Computed values

r2SCAN+D3(BJ) predicts that Ga4S3Se3 (P2/m) (remark: doubtful) has a density of states within about 0.2 eV of the Fermi energy of 0.049 states/eV per atom.